When RhP3 in Im-3, no. 204 (r2SCAN structure) is calculated with LAK (remark: its Fermi surface is small, so slight doping could change this greatly), the vF (Fermi-surface average) is 3.99 ×10⁵ m/s.
We ran ωB97X-D3(BJ) on gaseous GaH2⁺ (singlet, cation of: gallium dihydride) and found that its zero-point energy is 0.356 eV.
When cleavage of hydrogen from surface-bound SiH3N(CH3)2, with SiH2N(CH3)2 and H both staying adsorbed, on NiSi2(111) terminated by silicon is calculated with optB88-vdW//rev-vdW-DF2 (remark: the same calculation in rev-vdW-DF2 missed its lab check), the reaction barrier measured from the adsorbed reactant is 0.33 eV and the transition-state energy relative to the gas-phase reactant is -0.64 eV.
We ran rev-vdW-DF2//r²SCAN+rVV10 on the reaction O-H* + MoCl5 → O-MoCl4* + HCl at a full inhibitor layer of methanesulfonic acid (bound by MeSO3H + OH* → CH3SO3* + H2O; 3.6 per nm²), less one molecule per cell, on amorphous Al2O3 with 7.2 OH per nm² (1.11 nm² cell) (remark: not checked against measurements; one patch of a glass that a learned potential made; the slab has a lower form) and found that its transition-state energy relative to the separated reactants is -0.15 eV, its Ea from the adsorbed state is 0.76 eV, its ETS(inhibited) − ETS(uninhibited), each at its best site is 0.87 eV and its reaction energy between isolated reactants and isolated products is -0.49 eV.
We ran r²SCAN+rVV10 on polar orthorhombic (Pca21) HfO2 with Ga on 18.8% of the cation sites and compensating vacancies on 4.69% of the O sites (stress-free, one quasi-random Hf26Ga6O61 cell, uniform polarization reversal with oxygen crossing the cation planes, through Pbcm) and found that its transition-state volume per cation is 31.61 Å³ and its calculated electronic band gap (at the transition state) is 3.80 eV.
We ran transition-state theory on rev-vdW-DF2//r²SCAN+rVV10 on the reaction O-H* + HfCpCl3 → O-Hf(C5H5)Cl2* + HCl (HfCpCl3 = trichloro(cyclopentadienyl)hafnium) at a full inhibitor layer of bis(dimethylamino)dimethylsilane (bound by SiMe2(NMe2)2 + H* → SiC4H12N* + C2H7N; 2.1 per nm²), less one molecule per cell, on amorphous SiO2 surface with an OH density of 4.1 nm⁻² (1.45 nm² cell, gas at 10 Pa) (remark: not checked against measurements; one patch of a glass that a learned potential made; the reference layer relaxed to a lower form; the slab has a lower form; with estimated vibrations) and found that its common logarithm of the net per-site reaction rate in s⁻¹ at 150 °C, competition from other reactions ignored is -2.3, its common logarithm of the net per-site reaction rate in s⁻¹ at 250 °C, competition from other reactions ignored is -2.1 and its common logarithm of the net per-site reaction rate in s⁻¹ at 350 °C, competition from other reactions ignored is -2.0.
When aqueous Si–O scission in a Si(OH)2F-OSi(OH)3 cluster used to model SiO2 (H2O as the attacking species, F⁻ as the assisting anion) (3 further explicit waters, etchant at 1 mol/L, associative path) is calculated with ωB97M-V/SMD//B3LYP-D4 (remark: this method missed its lab check), the maximum Gibbs energy rise from the reactants or any minimum to a later transition state at 25 °C is 54.1 kJ/mol, the base-10 logarithm of the per-bond Eyring rate in s⁻¹ at 25 °C and an etchant concentration of 1 mol L⁻¹ is 3.3 and the log k2 (Eyring, per bond, k2 in M⁻¹ s⁻¹, 25 °C, infinite dilution) is 5.1.
When SiHOC(CH3)(CHC(CH3)(O)) adsorbed on Ru/Si-terminated CsCl-type RuSi(110) is calculated with rev-vdW-DF2, the net adsorbate charge (Bader partitioning of the electron density) is -0.62 e, the ΔWF on adsorption, 0.97 nm² per adsorbate is -0.66 eV and the highest harmonic vibrational frequency of the adsorbate is 3049 cm-1.
We ran PBEsol on Hf0.5Zr0.5O2 in the polar orthorhombic Pca2_1 structure with La replacing 6.25% and Si replacing 3.12% of the cations, charge-balanced by vacancies on 1.56% of the O sites (stress-free, one quasi-random Zr15Hf14La2SiO63 cell, uniform polarization reversal with the polar and spacer layers swapping roles) (remark: the same calculation in r2SCAN+rVV10 missed its lab check; includes an atom's hop to another site; real films switch at far lower fields) and found that its intrinsic Ec from the steepest slope of the path (forward) is 12.9 MV/cm and its intrinsic coercive field from the maximum slope of the switching path, backward is 10.9 MV/cm.
When an O atom (bonded to 3 In; 3.19 Å from the defect) at interstitial H (charge -1; as a hydroxyl; nearest metals Zn at 2.6 Å, Ga at 2.7 Å, In at 2.7 Å, Zn at 2.8 Å and Ga at 2.8 Å) in InGaZnO4 with an amorphous structure is calculated with r²SCAN (remark: such values missed their lab check; a learned potential made the glass; metals trap two of the electrons, and in HSE06 such forms are almost never as stable as charge +1), the C_Q(¹⁷O) is 5.37 MHz and the quadrupolar asymmetry parameter ηQ is 0.49.
When the gas-phase dissociative ionization e⁻ + MoCpCl(CO) → MoCp(CO) + Cl⁺ + 2 e⁻ is calculated with B2GP-PLYP-D3(BJ)//ωB97X-D3(BJ) (remark: not checked against measurements; a ground state's spin is unsure; spin-contaminated), the thermodynamic energy threshold E_thr at 0 K is 17.31 eV.
When the gas-phase DI channel e⁻ + RhI2 → 2e⁻ + RhI⁺ + I is calculated with r²SCAN-D4//ωB97X-D3(BJ) (remark: not checked against measurements; includes a large, rough spin-orbit shift; a ground state's spin is unsure), the thermodynamic energy threshold E_thr at 0 K is 10.50 eV.
When the gas-phase dissociative ionization e⁻ + GeH2(PMe3) → GeH2⁺ (as loosely held pieces) + PMe3 + 2 e⁻ is calculated with B2GP-PLYP-D3(BJ)//ωB97X-D3(BJ) (remark: not checked against measurements), the thermodynamic energy threshold E_thr at 0 K is 10.28 eV.
We ran DD-RSH-CAM on a P_O center in hexagonal GeO2 (remark: the host's gap may be too wide; this method missed its lab check) and found that its (+3/+1) CTL above the VBM is 4.32 eV, its (+3/+1) CTL below the CBM is 4.35 eV, its (+1/0) CTL above the VBM is 4.74 eV, its (+1/0) CTL below the CBM is 3.93 eV, its (0/-1) CTL above the VBM is 6.16 eV and its (0/-1) CTL below the CBM is 2.51 eV.
We ran r²SCAN+rVV10 on initially bare wurtzite ZnO(10-10), after adsorbing 4.5 HBr per nm² (1.34 nm² cell) and found that its initial mean Bader charge of surface Zn later bonded to 1 added Br is 1.24 e, its mean net atomic charge (Bader) after modification, surface Zn with 1 added Br neighbors is 1.22 e, its initial mean bond distance to back-bonded O neighbours, intact bonds, for surface Zn that takes up 1 added Br is 1.888 angstrom and its average backbond length to O after the modification for surface Zn bound to 1 of the added Br (intact backbonds only) is 1.993 angstrom.
When the reaction Si-O + NH3 → Si-NH2 + H-O of one molecule with one Si-O bond in amorphous-phase Si4O5N2 (at one 1.65 Å bond picked for a low transition state, with the attacked Si bonded to 2 O and 2 N, and the leaving O to 2 Si at an angle of 91° to the bond) is calculated with r²SCAN+rVV10 (remark: this method missed its lab check on reaction energies; a learned potential made the glass), the product-state energy with the free molecule plus empty glass as the zero of energy (negative = more stable) is -0.46 eV.
We ran HSE06 on an O vacancy with added 2 H near the interface of amorphous SiO2 on amorphous InGaZnO4 (model 2) (1.7 Å into the amorphous SiO2 from interface 1) (remark: one site in one model; one charge is only metastable; the passivant doesn't stay bonded at the defect; includes a wider rearrangement of the stack; an unsure charge correction; its depth differs with its charge; this method missed its lab check) and found that its (+4/+3) charge transition level above the VBM of amorphous InGaZnO4 is 4.98 eV.
When gaseous MoF2⁻ (sextet, anion of: molybdenum difluoride) is calculated with ωB97X-D3(BJ) (remark: a ground state's spin is unsure), the harmonic frequency ω_1 (of 4 modes, lowest first) is 91 cm-1, the harmonic frequency ω_2 (of 4 modes, lowest first) is 93 cm-1, the harmonic frequency ω_3 (of 4 modes, lowest first) is 456 cm-1 and the harmonic frequency ω_4 (of 4 modes, lowest first) is 461 cm-1.
When the surface step with line direction [011] on the (100) plane of Al in Fm-3m, no. 225 (unreconstructed, one layer high, from the vicinal (11 -1 1) surface with terraces 15.6 Å wide, mean over the Al atoms with 8 neighbours within 3.41 Å) is calculated with PBEsol, the outward relaxation perpendicular to the vicinal surface relative to the bulk-terminated position is -0.01 angstrom and the average bond length change relative to bulk is 0.1 %.
When the reaction [C4H4N]* + Hf(NMe2)4 → NMe2* + [C4H4N]Hf(NMe2)3* (Hf(NMe2)4 = tetrakis(dimethylamido)hafnium) at a full inhibitor layer of pyrrole (bound by pyrrole → C4H4N* + ½ H2; 4.0 per nm²) on clean Cu(111) (1.48 nm² cell) is calculated with r²SCAN+rVV10, the shorter of the two Hf-N distances involved in the reaction at the transition state is 2.28 angstrom, the longer reacting Hf-N distance at the transition state is 2.93 angstrom and the interatomic distance between the reacting nitrogen and copper atoms at the transition state is 1.96 angstrom.
When AlMe2(OiPr) adsorbed on bare Ir(111) (coverage 0.98 per nm², intact) is calculated with rev-vdW-DF2 (remark: the same calculation in r2SCAN+rVV10 missed its lab check; partly dissociated, with a bond stretched by over 18%; counts from the monomer, though the vapour can be largely dimers), the adsorption energy E_ads (negative = exothermic) is -2.44 eV.
We ran r²SCAN+rVV10 on the reaction Si-N + H2S → Si-SH + H-N of one molecule with one Si-N bond in a-SiCN:H (39 at.% H, Si36N22C28H54) (at one 1.71 Å bond picked for a low transition state, with the attacked Si bonded to 4 N, and the leaving N to 1 H and 2 Si at angles of 112° and 127° to the bond) (remark: the glass is a bond-switching model; rough, as the saddle's unstable mode wasn't resolved; the attacked bond doesn't fully break; a higher saddle may lie on the way; the product is barely a minimum) and found that its zero-point energy (ZPE) contribution to the transition state energy, referenced to the isolated molecule and the empty glass is 0.15 eV.
We ran transition-state theory on ωB97M-V//r²SCAN+rVV10 on the reaction O-H* + Ti(NMe2)4 → O-Ti(NMe2)3* + HNMe2 (Ti(NMe2)4 = tetrakis(dimethylamido)titanium) on amorphous HfO2 surface with an OH density of 6.7 nm⁻² (1.19 nm² cell, gas at 10 Pa) (remark: r2SCAN+rVV10 missed its lab check on sticking probabilities; one patch of a glass that a learned potential made; other bonds change too) and found that its log10 of the reverse rate constant in s⁻¹ at 250 °C is 5.0 and its log10 of the reaction probability per impingement at T = 250 °C is 0.0.
When a free pair of neutral antimony and hafnium atoms (lowest electronic state found) is calculated with scalar-relativistic r²SCAN, the highest occupied molecular orbital energy at a separation of 1.5 Å is -4.42 eV, the highest occupied molecular orbital energy at a separation of 1.6 Å is -4.34 eV, the highest occupied molecular orbital energy at a separation of 1.8 Å is -4.38 eV, the highest occupied molecular orbital energy at a separation of 2 Å is -4.56 eV, the highest occupied molecular orbital energy at a separation of 2.2 Å is -4.66 eV and the highest occupied molecular orbital energy at a separation of 2.4 Å is -4.75 eV.